DFT results

Crystal  Space group  Method  Atomic volume [Å³ per atom]
trigonal Al₂BP₃  P3m1  PET-OMat-S (machine-learned potential)  17.8